Computed values

- Ni2P2O7 (space group C2/m), (110) surface, 14.9 Å film: r2SCAN (remark: not the ground state) net spin moment 0.4 μB/atom
- Cr2Ga2Se3S3 (space group Cm): vdW-DF2 net spin moment 0.6 μB/atom
- ErSeO3Cl (space group Pnma): PBEsol net spin moment 0.5 μB/atom
- Fe6NiPt (space group P4/mmm): LDA net spin moment 2.1 μB/atom
- Ta3Nb2Fe (space group Cmmm): r2SCAN net spin moment 0.1 μB/atom
- Ir5CoAl4(110) surface (space group P4/mmm), 8.4 Å film: r2SCAN net spin moment 0.3 μB/atom
- Cs2SrMnBr6 (space group P-3m1): PBEsol net spin moment 0.5 μB/atom
- Pt4Ni5, (100) film, about 8 Å thick ({110} on the underlying cubic axes), with Cu for the outermost Ni: HSE06 (remark: doubtful: the cells may be in different spin or electronic states, so their differences needn't come from the stated change) net spin moment 0.5 μB/atom
- U2Pt2In(100) surface (space group P4/mbm), 7.7 Å film: PBEsol+D3(BJ)-ATM (remark: not the ground state) net spin moment 0.9 μB/atom
- Rb2LiCrI6, (10-10) film, about 14 Å thick (on the ordered crystal's own axes), with Br for the outermost I: r2SCAN net spin moment 0.3 μB/atom
- LaCrS3(010) surface (space group Pnma), 5.7 Å film: HSEsol net spin moment 0.6 μB/atom
- CoRhF6(11-20) surface (space group R-3), 5.0 Å film: PBEsol+SOC net spin moment 0.5 μB/atom
- MnNi3Ga(010) surface (space group C2/c), 12.9 Å film: HSE06 net spin moment 1.1 μB/atom
- FeIr2Rh (space group I4/mmm), (100) surface, 7.6 Å film: LDA net spin moment 0.8 μB/atom
- Fe4Co (space group P-3m1), (10-10) surface, 6.3 Å film: PBEsol (remark: doubtful) net spin moment 0.7 μB/atom
- Tl2ReCl2Br4(110) surface (space group C2/m), 11.5 Å film: r²SCAN+rVV10 (remark: not the ground state) net spin moment 0.3 μB/atom